Computed values

Calculations on BaMnPF(102) in P4/nmm (outermost layer MnF, subsurface Ba) with r²SCAN yield a surface energy of 0.64 J/m2.
Calculations on ordered BaSe0.8S0.2(105) in Immm (outermost layer Ba5Se4S, subsurface Ba5Se4S) with r²SCAN+rVV10 yield a surface energy of 0.44 J/m2.
Calculations on Ba2As(001) in I4/mmm (outermost layer Ba, subsurface As) with r²SCAN+rVV10 yield a surface energy of 0.50 J/m2.
Calculations on IrCuAl2(001) in Cmme (outermost layer half a layer of Cu, subsurface Al) with r²SCAN yield a surface energy of 2.02 J/m2.
Calculations on Sc2RuAl3(0001) in P63/mmc (outermost layer half a layer of Al, subsurface Sc) with r²SCAN yield a surface energy of 2.02 J/m2.
With r²SCAN, we obtain for ZrTi2C2(10-11) in R-3m (outermost layer half a layer of Zr, subsurface Ti) a surface energy of 3.00 J/m2.
With r²SCAN, we obtain for LaRh2Sn4(101) in Pnma (outermost layer Sn, subsurface Sn, Sn and 2 La) a surface energy of 1.08 J/m2.
With r²SCAN, we obtain for LiTa3O8(001) in P21/c (outermost layer O, subsurface O) a surface energy of 0.95 J/m2.
Calculations on rock-salt YbS(100) (outermost layer YbS, subsurface YbS) with r²SCAN yield a surface energy of 0.66 J/m2.
With r²SCAN, we obtain for Ho(TeO3)Cl(101) in Pnma (outermost layer O, subsurface Te and Cl) a surface energy of 0.55 J/m2.
With r²SCAN+U, we obtain for wolframite-type NiMoO4(111) (outermost layer O, subsurface O and O) a surface energy of 0.75 J/m2.
Calculations on Ca2FeSbO6(10-1) in P21/c (outermost layer 2 O, subsurface O) with r²SCAN+U yield a surface energy of 1.39 J/m2.
Calculations on Sr2GeF8(100) in C2/m (outermost layer Sr, subsurface 3 F) with r²SCAN yield a surface energy of 0.57 J/m2.
With r²SCAN+rVV10, we obtain for NaBC6H3F5(100) in P21 (outermost layer HF, subsurface F) a surface energy of 0.20 J/m2.
Calculations on LaAlO3(121) in Imma (outermost layer 2 O, subsurface O) with r²SCAN yield a surface energy of 1.57 J/m2.
With r²SCAN, we obtain for Y6Ir2O(10-1) in P21/c (outermost layer 2 Y, subsurface Y) a surface energy of 1.28 J/m2.